{"formula": "Al6As3PSb2", "sg": "C2", "xc": "PBEsol+D3", "remark": "doubtful: it includes the strain energy of another functional's geometry", "energy of mixing from Al3As2Sb and Al3P2Sb in the I-4m2 structure [meV/atom]": 1.595}